First-principles data

CuPd3O4 (Pnnm), (211) surface by r2SCAN+rVV10 → valence band maximum below the vacuum level 5.32 eV
potassium manganese vanadium oxide (K₂MnV₂O₇) (P4₂/mnm), (001) facet by r2SCAN+rVV10 → valence band maximum below the vacuum level 3.01 eV
Tl2In2Ga2Te9 (P-4), (110) surface by DFT-r2SCAN → valence band maximum below the vacuum level 4.95 eV
Be2SiS4 (I-42m), (101) surface by DFT-r2SCAN → valence band maximum below the vacuum level 6.62 eV
hexagonal YGaO3 (P63cm), (11-20) surface by DFT-r2SCAN → valence band maximum below the vacuum level 6.08 eV
nickel manganese indium oxide (NiMnIn₂O₆) (P2₁/c), (112) facet by r2SCAN+U → valence band maximum below the vacuum level 6.34 eV
NiGeO₃ (R-3), (0001) facet by r2SCAN+U → valence band maximum below the vacuum level 5.76 eV
2H-WTe2 (P63/mmc), (0001) surface by r2SCAN+rVV10 → valence band maximum below the vacuum level 4.89 eV